formula & symmetry & functional & computed band gap [eV] \\
\hline
LiNa$_{2}$Sb & F$\bar{4}$3m, No. 216 & HSE06 with spin-orbit coupling & 1.06 \\